Simulation summary

1. VGaC2 (P3m1, #156): SevenNet-l3i5 (machine-learned potential) cell volume per atom 11.7 Å³/atom
2. WSnO4 (Pnna), -1.2% biaxial strain in the (010) plane: DFT-PBEsol electron band mass 1.16 m0
3. ReO3-type tungstia: TASK theoretical lowest direct bandgap 2.336 eV [observed: WO3 (P21/c): smallest direct gap = 3.5 eV (direct optical gap, photoelectrochemical)]
4. tetragonal CoNiSi$_4$ (P4/mmm, tetragonal), under biaxial strain of -1.5% in the (001) plane: WC N(E) within ~0.2 eV of E$_F$ 0.186 states/eV per atom
5. monoclinic ScVAs$_2$Br$_2$ (Pm, monoclinic), +1.5% axial strain in the [010] direction: DFT (LDA) (remark: doubtful) hole conductivity effective mass (directional harmonic mean) 1.892 m0
6. monoclinic Ga$_3$SeS$_2$ (C2/m, monoclinic): HSE06@PBE theoretical lowest direct bandgap 2.026 eV
7. Li2AuBi (F-43m), at 7.5 GPa: DFT-PBE theoretical band gap 0.00 eV
8. monoclinic W$_7$Co (C2/m, monoclinic): SevenNet-0 (machine-learned potential) (remark: not the ground state) bulk modulus B$_0$ 302 GPa
9. monoclinic La$_3$Re$_2$O$_{10}$ (C2/m, monoclinic), -2.25% (001) biaxial strain, out-of-plane dimension fixed: DFT-PBE mean nearest-neighbour (NN) spacing 2.024 Å, min. O–1NN distance 1.880 Å, longest center-to-vertex distance in the O coordination polyhedron 2.042 Å
10. zinc-blende lead monoselenide: r2SCAN+rVV10 (remark: doubtful: the cell is unstable against strain in DFT) c$_{11}$ 36.72 GPa, c$_{12}$ 36.28 GPa, c$_{44}$ -8.81 GPa
11. Al6GaInN8 (C2/m): MACE-MPA-0 (machine-learned potential) (remark: without LO-TO splitting) highest-frequency Γ mode without LO–TO splitting 756 cm⁻¹
12. rhombohedral MgScGaO$_4$ (R3m, rhombohedral): SevenNet-l3i5 (machine-learned potential) (remark: without LO-TO splitting) highest-frequency Γ mode without LO–TO splitting 629 cm⁻¹
13. monoclinic Hf$_4$Se$_5$Te$_3$ (Cm, monoclinic), ordered Cm structure with 54% unlike-atom pairs: PBE+D3(BJ) ΔE$_f$ -1.13 eV per atom
14. antifluorite Li2Se (Fm-3m): DFT-PBE static relative permittivity 8.2
15. tetragonal HfZrSi$_2$O$_8$ (I$\bar{4}$, tetragonal), +2% axial strain in the [001] direction: GW (G0W0@PBE) theoretical lowest direct bandgap 6.603 eV
16. monoclinic Au$_2$Ni$_3$Sn$_2$ (C2/m, monoclinic): PET-OMat-S (machine-learned potential) (remark: without LO-TO splitting) highest-frequency Γ mode without LO–TO splitting 227 cm⁻¹
17. monoclinic Ta$_3$VSe$_{10}$ (Pm, monoclinic): DFT-PBE (remark: doubtful: it includes the strain energy of another functional's geometry) ΔE$_f$ -0.35 eV per atom
18. cubic columbium carbide (NbC) (F$\bar{4}$3m, cubic), +0.75% axial strain in the [111] direction: DFT-PBEsol N(E) within ~0.2 eV of E$_F$ 0.490 states/eV per atom, mean magnitude of the group velocity on the Fermi surface 5.435 10⁵ m/s, strain energy 0.452 meV/atom, uniaxial tensile stress (negative in compression) 1.512 GPa
19. cubic CaRh$_2$O$_4$ (Fd$\bar{3}$m, cubic), +1.5% axial strain in the [111] direction: DFT-PBE theoretical band gap 1.13 eV
20. monoclinic Cu$_2$InAlO$_4$ (C2/m, monoclinic), +0.5% axial strain in the [100] direction: SevenNet-0+D3(BJ) (machine-learned potential) strain energy 0.256 meV/atom, uniaxial tensile stress (negative in compression) 1.374 GPa
21. Si2AsP, sheet: DFT-PBEsol CBM depth below vacuum 3.96 eV
22. monoclinic CdHgS$_2$ (Cm, monoclinic): vdW-DF-cx cell volume per atom 25.7 Å³/atom
23. tetragonal ZrMoC$_2$ (P4/mmm, tetragonal): DFT (r2SCAN) a-axis lattice constant 3.212 Å, length of lattice vector c 4.491 Å, D$_{calc}$ 7.572 g/cm3, mean nearest-neighbour (NN) spacing 2.245 Å, min. C–1NN distance 2.245 Å, longest center-to-vertex distance in the C coordination polyhedron 2.271 Å
24. monoclinic CaVAsO$_6$ (Cm, monoclinic), under biaxial strain of +0.5% in the (001) plane: DFT (r2SCAN) (remark: doubtful) hole conductivity effective mass (directional harmonic mean) 6.749 m0
25. GeC, sheet, -0.8% uniaxial strain along a shortest lattice vector: MS2 strain energy 1.352 meV/atom, uniaxial stress (tension positive) -1.210 N/m
26. monoclinic Hf$_3$NbO$_8$ (P2/m, monoclinic): revPBE theoretical band gap 0.00 eV
27. trigonal Cd$_2$HgZnS$_4$ (P3m1, trigonal), ordered P3m1 structure with 20% unlike-atom pairs: DFT-PBEsol a-axis lattice constant 4.037 Å, length of lattice vector c 13.32 Å, D$_{calc}$ 5.469 g/cm3, mean nearest-neighbour (NN) spacing 2.450 Å
28. hexagonal zirconium boride (ZrB$_2$) (P6/mmm, hexagonal), in the unit cell of TaB$_2$: PET-OMat-S (machine-learned potential) lowest optical-branch frequency at the BZ center (negative for an imaginary mode) 537.4 cm⁻¹
29. TiAl3-type TaGa$_3$, under 6 GPa pressure: PW91 N(E) within ~0.2 eV of E$_F$ 0.189 states/eV per atom
30. orthorhombic Rb$_2$SrSnIBr$_5$ (Pmmm, orthorhombic): DFT-PBEsol theoretical lowest direct bandgap 1.128 eV
31. Fe2IrPd (P4/mmm), -1.6% biaxial strain in the (001) plane: revPBE (remark: doubtful: the average over energy may be far from the value at the Fermi level itself, and can even change the other way) N(E) within ~0.4 eV of E$_F$ 0.780 states/eV per atom
32. MgHgS2 (P-4m2), -3.6% biaxial strain in the (001) plane: DFT-PBEsol theoretical lowest direct bandgap 1.051 eV